Computed values

Al$_2$AsBi (P3m1), $\mathrm{Va_{Al}}^{0}$ (next to 1 As and 3 Bi), simulation box of 36 atoms | GGA-PBE | calculated electronic gap between occupied and empty levels 0.000 eV